formula & space group & case & method & result & measured \\
\hline
V2BaNaO5 & P4/mmm & double counting: following, bands: pbesol, kelvin: 600 & PBEsol+DMFT at 600 K, paramagnetic & DMFT-calculated electronic gap of the paramagnet 0.0 eV; m*/m_band (DMFT) 2.18; DMFT electronic specific heat coefficient per formula unit 28.9 mJ/(mol K²); largest dynamically screened local magnetic moment along a single axis in the paramagnetic phase (DMFT) 0.91 Bohr magnetons; largest DMFT instantaneous on-site magnetic moment (z component) 1.77 Bohr magnetons & - \\
Ta5N3 & C2/c & - & r²SCAN & formation energy per atom -1.04 eV per atom & - \\
SiTeS4 & I4/mcm & - & r2SCAN+rVV10 & formation energy per atom -0.11 eV per atom & - \\
GaCoMn2Hf2 & C2/m & double counting: fixed, kelvin: 600 & r2SCAN+DMFT at 600 K with a fixed double counting, paramagnetic & DMFT-calculated electronic gap of the paramagnet 0.0 eV; largest DMFT instantaneous on-site magnetic moment (z component) 2.30 Bohr magnetons & - \\
GaIr2Fe5 & P4/mmm & - & r²SCAN & magnetization M 1.99 μB/atom & - \\
Zn11P6S2 & I-43m & - & r2SCAN+rVV10 & incompressibility 79 GPa & - \\
AlCu3As2 & Pmm2 & - & r2SCAN+rVV10 & calculated density 6.24 g/cc; energy relative to competing phases 41 meV per atom; cohesive energy 3.87 eV per atom; Fermi-level density of states 0.22 per eV per atom & - \\
FeMnSe2I & C2/m & - & r2SCAN+rVV10 & volume 25.4 Å^3/atom & - \\
Be3N2 & Ia-3 & - & the RPA on the rivals' mixture (on r2SCAN's orbitals) & ΔE_RPA relative to the competing phase mixture -1200 meV per atom & - \\
argentic fluoride (AgF2) & P4_12_12 & - & r²SCAN & formation energy per atom -1.32 eV per atom & AgF2 (Pbca): formation enthalpy -365.44 kJ/mol, or -1.2625 eV/atom \\
CrScFeYN4 & C2/m & - & r²SCAN & largest atom-resolved magnetic moment 3.28 Bohr magnetons; μ_0M_s 0.00 T; lowest energy among non-FM spin configurations, referenced to FM -128 meV per magnetic atom & - \\
V4CoNi3Te8 & Pm & - & r2SCAN+rVV10 & calculated density 6.88 g/cc; energy relative to competing phases 44 meV per atom; cohesive energy 4.09 eV per atom; Fermi-level density of states 0.20 per eV per atom & - \\